DFT results

m-hafnium oxide, hafnium-site palladium, charge -3, spin 1/2, about C1 symmetry, nucleus: Hf with 7 O at 1.95 to 2.29 Å, 3.67 Å from the atom with the most spin; HSE06 hybrid DFT; local spin population from Voronoi analysis: 0.007 electrons; d contribution to the site's PAW-sphere spin magnetisation: 0.006 electrons